Calculated properties

MgAl2GeO6 in C2/c, (110) surface, 12.5 Å film by DFT (r2SCAN) (remark: doubtful: it includes the strain energy of another functional's geometry) -> γ_surf 1.1 J/m^2
indium vanadate-V, point defect Ru_In, substituted fraction x = 1/8 by DFT-PBEsol -> net spin magnetization integrated over the cell 1 μB, maximum site-projected spin moment 0.602 μB
MgAlB4 in P6/mmm, (11-20) surface plane, t_film = 9.1 Å by DFT-PBEsol -> γ_surf 2.7 J/m^2
Sn2Si2Ge3 in P1, point defect V_Ge[0] (site 5 of 6), 42-atom supercell, referenced to the pure elements by DFT (LDA) (remark: doubtful: it includes the strain energy of another functional's geometry) -> ΔE_f 2.5 eV